Simulation summary

crystal  system  method  remark  core-level C 1s binding-energy shift (relative to C bonded to 3 H and N in gaseous Hnacnac, 1.45 Å from its heavy neighbour) [eV]
α-cristobalite SiO2(101) with 4.9 Q³ silanols/nm²  C atom (in C7H15N2, which has no bond to the surface; bonded to 3 H and N; one of 2 alike) of reacted N,N'-dimethyl-2,4-pentanediimine (enamine) (turned into C7H15N2 (with H from the slab, with no bond to the surface)), at a coverage of 0.61/nm²  PBEsol ΔSCF on r2SCAN+rVV10 geometries  not checked against measurements; other products may be lower  1.00